Calculated properties

Q: What does PET-OMAD-S (machine-learned potential) give for a TaW(010) slab (space group Cmmm) (film thickness 13.8 Å)?
A: The surface energy is 2.97 J/m2.

Task: estimate the DFT-LDA result for a NaCl-type CdSe(110) slab (film thickness 9.9 Å).
Answer: surface energy 0.71 J/m2

Q: What does SevenNet-0 (machine-learned potential) give for a Nb2AsP(010) slab (space group Pc) (film thickness 9.6 Å)?
A: The surface energy is 1.38 J/m2.

Task: estimate the DFT-LDA result for a V2CB(110) slab (space group P4/mmm) (film thickness 8.4 Å) (remark: doubtful: it includes the strain energy of another functional's geometry).
Answer: surface energy 1.97 J/m2

Q: What does PBE+D3 give for a GeSiO4(010) slab (space group Cmmm) (film thickness 6.2 Å) (remark: doubtful: it includes the strain energy of another functional's geometry)?
A: The surface energy is 0.98 J/m2.

Q: What does DFT (PBE) give for a Heusler LiAg2In(110) slab (film thickness 4.7 Å)?
A: The surface energy is 0.66 J/m2.

Q: What does DFT (PBEsol) give for a HfTiO4(110) slab (space group I41/amd) (film thickness 4.8 Å)?
A: The surface energy is 1.03 J/m2.

Q: What does EAM (force field) give for the (101) surface of CuAl2-type Ta2Ni (space group I4/mcm) (3.8 Å film)?
A: The surface energy is 2.30 J/m2.

Q: What does PET-MAD-S 1.6 (machine-learned potential) give for the (100) surface of CaZrAl2Pb2 (space group I4mm) (4.3 Å film)?
A: The surface energy is 0.86 J/m2.

Q: What does PET-OMAD-S (machine-learned potential) give for a Ga3AlAs3Sb(11-20) slab (space group P3m1) (film thickness 10.3 Å)?
A: The surface energy is 0.54 J/m2.

Q: What does RPBE give for a Pt4InSb(010) slab (space group C2/m) (film thickness 4.0 Å) (remark: doubtful: it includes the strain energy of another functional's geometry)?
A: The surface energy is 1.09 J/m2.

Q: What does DFT (PBEsol) give for a TiTa2(0001) slab (space group P-3m1) (film thickness 8.5 Å)?
A: The surface energy is 2.92 J/m2.

Task: estimate the MACE-MPA-0 (machine-learned potential) result for a ScCuS2(11-20) slab (space group P3m1) (film thickness 3.7 Å).
Answer: surface energy 0.41 J/m2

Q: What does DFT (PBEsol) give for a MgAl5(010) slab (space group C2/m) (film thickness 8.8 Å)?
A: The surface energy is 1.04 J/m2.

Q: What does DFT (PBE) give for a Ti2CN(110) slab (space group P4/mmm) (film thickness 8.5 Å) (remark: doubtful: it includes the strain energy of another functional's geometry)?
A: The surface energy is 1.30 J/m2.

Task: estimate the bond-order (force field) result for the (010) surface of CdZnTe2 (space group Cm) (11.1 Å film).
Answer: surface energy 0.65 J/m2